We ran r2SCAN+rVV10 on Nd2GeBr2 in P-3m1 and found that its bulk modulus is 28 GPa.